DFT results

Within DD-RSH-CAM, KCaCl3 (potassium calcium trichloride) (R3c) is found to have a calculated band gap of 9.1 eV. BiGaO3 (Pcca) was studied in HSE06, where its calculated band gap equals 3.1 eV. Within HSE06, Cr2TaWO8 (Imm2) is found to have a calculated band gap of 1.7 eV. Within PBE+D3, Li5AlTe4 (P21/m) is found to have a calculated band gap of 1.8 eV. Within r2SCANh, Lu3Ta2O9(OH) (P21/c) is found to have a calculated band gap of 5.3 eV. Within PBE, MgAgAs-type ScAuSn (spin-paired calculation) is found to have a calculated band gap of 0.1 eV. GdTaO4 (gadolinium orthotantalate) (P2/c) was studied in HSE06, where its calculated band gap equals 5.7 eV. TlTaO3 (Ima2) was studied in r2SCAN, where its calculated band gap equals 1.0 eV. Within r2SCAN, CsNa4Au (I4/mcm) is found to have a calculated band gap of 0.0 eV. Al4CO4 (Cmc21) was studied in r2SCAN, where its calculated band gap equals 4.3 eV. LiVCl3 (P6322) was studied in r2SCAN+U+rVV10, where its calculated band gap equals 3.3 eV. Within r2SCAN, Li2SiO3 (dilithium metasilicate) (P31) is found to have a calculated band gap of 6.0 eV. Ag3Mn2O8 (C2/m) was studied in r2SCAN, where its calculated band gap equals 0.0 eV. Cs2Rb2ZnP2 (R-3m) was studied in HSEsol, where its calculated band gap equals 1.4 eV. Within HSE06, K2TiS3 (Cmcm) is found to have a calculated band gap of 2.0 eV. GdPtAl (Pnma) was studied in r2SCAN, where its calculated band gap equals 0.0 eV. Cs2CuP (Cmcm) was studied in HSE06, where its calculated band gap equals 1.6 eV. LiPO2F2 (P42mc) was studied in DD-r2SCANH, where its calculated band gap equals 12.0 eV. TlLuS2 (P63/mmc) was studied in r2SCAN+rVV10, where its calculated band gap equals 1.4 eV. Measurements on TiCo (Pm-3m) find a band gap of 0 eV (a metal, no gap). Within PBE, B2 TiCo (Pm-3m) is found to have a calculated band gap of 0.0 eV. Measurements on As2O3 (monoclinic, P21/c) find a band gap of 4.0 eV. Within HSE06, As2O3 (Fdd2) is found to have a calculated band gap of 5.0 eV. K2NaP (P63/mmc) was studied in DD-RSH-CAM, where its calculated band gap equals 1.4 eV. Within r2SCAN, WReB7 (P-3m1) is found to have a calculated band gap of 0.0 eV. Within r2SCAN0, CaHfF6 (Fm-3m) is found to have a calculated band gap of 10.8 eV.